compound	space group	case	method	remark	result
Au<sub>5</sub>HBr<sub>4</sub>	I4/mmm	-	PBEsol+D3(BJ)	doubtful: it includes the strain energy of another functional's geometry	energy of formation 0.05 eV per atom
Mg2SSe	P4/mmm	-1.5% uniaxial strain along [110]	MACE-MPA-0 (machine-learned potential)	-	volume 19.2 Å³ per atom